Calculated properties

compound	method	remark	result
PdH on 4H-SiC(000-1)	r2SCAN with HSE06 band edges	this method failed its lab check	electron barrier 0.80 eV; hole barrier 2.34 eV
ZrGa on ZnS(001)	r²SCAN	-	interface energy -0.55 J/m²
NbIr(100)/Y2SiO5(11-1) junction	r2SCAN+rVV10	-	shortest distance across 1.99 Å; interface dipole 2.09 eV
Ta2Si on c-BN(001)	r2SCAN with HSE06 band edges	this method failed its lab check	electron barrier 2.97 eV; hole barrier 2.81 eV
ErZn12/6H-SiC(0001)	r2SCAN with HSE06 band edges	this method failed its lab check; 4f levels left out	electron barrier 1.21 eV; hole barrier 1.70 eV
C49-TiSi2 on Si(111), with segregated Pt	r²SCAN	-	interface energy 0.82 J/m²
TiSb2/Ge(111)	r2SCAN with HSE06 band edges	this method failed its lab check	electron barrier 0.62 eV; hole barrier 0.03 eV
Fd-3m LiGa(110) on I41/amd ScVO4(100)	r2SCAN+rVV10	-	shortest distance across 1.85 Å; interface dipole -0.86 eV
In0.5Ga0.5As0.875P0.125/In0.875Al0.125As0.1875P0.8125 heterostructure, pseudomorphic on InP(001)	HSE06+SOC	-	electron barrier from the first layer into the second 0.304 eV; hole barrier from the first layer into the second 0.356 eV; calculated first layer's gap 0.747 eV; calculated second layer's gap 1.407 eV
monolayer MoSi2N4 stacked on monolayer MoTe2	r2SCAN+rVV10 with HSE06 band edges	this method failed a lab check: barrier for holes	hole barrier from the lower sheet into the upper 0.954 eV
a-Al0.5Mg0.5O0.91N0.23/4H-SiC interface	r2SCAN with hybrid band edges	a learned potential made the glass	hole barrier 1.719 eV
Nb3Pb/Cd2SeTe(001)	r²SCAN	-	interface energy 0.41 J/m²
YB4(110)/CuAl(10-1) junction	r2SCAN+rVV10	-	work of separation 3.45 J/m²; shortest distance across 2.26 Å; contact potential -1.49 eV
NiBi2/GaN(0001)	r2SCAN with HSE06 band edges	this method failed its lab check	electron barrier 0.56 eV; hole barrier 2.59 eV
a-Y0.8Si0.2O1.6/GaN interface	r²SCAN	a learned potential made the glass	insulator density 4.620 g/cm³; insulator's optical permittivity 3.504
InxAl1−xN (x = 0.25)/InxAl1−xN (x = 0.0625) heterostructure, pseudomorphic on GaN(0001)	HSE06+SOC	-	electron barrier from the first layer into the second 0.873 eV; calculated first layer's gap 3.569 eV; calculated second layer's gap 4.718 eV